DFT results

Calculations on HfTiTa8Mo2 in P-1 with WC (remark: doubtful: it includes the strain energy of another functional's geometry) yield a TiTa$_{4}$Mo–HfTa$_{4}$Mo mixing energy (C2/m endmembers as reference) of 4.457 meV/atom.